First-principles data

Formula & Symmetry & System & Theory & Remark & Result \\
\hline
tetragonal W-Pt compound W₂Pt & I4/mcm & in the W₂Co lattice & revTPSS & - & density of states N(E) averaged over approximately EF ± 0.2 eV 0.588 states/eV per atom \\
Zr3Mo & P4/nmm & - & HSE12+SOC & doubtful & density of states N(E) averaged over approximately EF ± 0.2 eV 0.982 states/eV per atom \\
rock-salt HfC & Fm-3m & +1% biaxial strain in the (111) plane & GW (G0W0@PBE) & - & density of states N(E) averaged over approximately EF ± 0.2 eV 0.126 states/eV per atom \\
orthorhombic PdNi₃Si₄ (palladium nickel silicide) & Amm2 & +2% equibiaxial strain in (100), other strain components zero & optPBE-vdW & - & density of states N(E) averaged over approximately EF ± 0.2 eV 0.325 states/eV per atom; energy difference ΔE with respect to the unstrained lattice 10.63 meV per atom; half-trace of the in-plane stress tensor (compression negative) 6.332 GPa \\
2H-VTe₂ & - & - & LDA & - & density of states N(E) averaged over approximately EF ± 0.2 eV 0.808 states/eV per atom; spin polarization P close to the Fermi level -17.66 %; maximum atom-resolved spin moment 0.518 μB \\
MgNi2Sb & Fm-3m & - & OFR2 & - & density of states N(E) averaged over approximately EF ± 0.2 eV 0.414 states/eV per atom; Fermi-surface average of vF 6.323 10⁵ m/s \\
CaPtSiGe2 & I4mm & - & MS0 & - & density of states N(E) averaged over approximately EF ± 0.2 eV 0.316 states/eV per atom \\
TaRuNiCu & Pmmm & on the lattice of TaRuPtCu & LDA (VWN) & - & density of states N(E) averaged over approximately EF ± 0.2 eV 0.238 states/eV per atom; maximum atom-resolved spin moment 0.000 μB \\
tetragonal Ti₂TaVGe₂ (titanium tantalum vanadium germanide) & P-4m2 & - & LDA & - & density of states N(E) averaged over approximately EF ± 0.2 eV 0.539 states/eV per atom \\
orthorhombic Y₄PSb₃ & Cmmm & in the Sc₄PSb₃ lattice & LDA & - & density of states N(E) averaged over approximately EF ± 0.2 eV 0.156 states/eV per atom \\
AgAl & P2/m & - & N12 & - & density of states N(E) averaged over approximately EF ± 0.2 eV 0.345 states/eV per atom \\
TaIrGe & P-62m & on the lattice of TaNiGe & HSE06 & - & density of states N(E) averaged over approximately EF ± 0.2 eV 0.620 states/eV per atom \\
hexagonal Zr-Os-Ga compound ZrOsGa & P-62m & - & HISS & - & density of states N(E) averaged over approximately EF ± 0.2 eV 0.199 states/eV per atom \\
hexagonal HfZrCSe & P6₃mc & - & LDA & - & density of states N(E) averaged over approximately EF ± 0.2 eV 0.193 states/eV per atom \\
tetragonal Rh-Fe-Al compound Rh₂FeAl & P4/mmm & - & PBEsol+SOC & - & density of states N(E) averaged over approximately EF ± 0.2 eV 0.732 states/eV per atom; maximum atom-resolved spin moment 3.084 μB; max. abs. orbital moment on a single atom 0.087 μB \\
rhombohedral GeSi₈C & R3m & - & revTPSS & - & density of states N(E) averaged over approximately EF ± 0.2 eV 0.068 states/eV per atom \\